Ag6AlF8 (P-3m1) by r²SCAN → volume 15.0 Å³/atom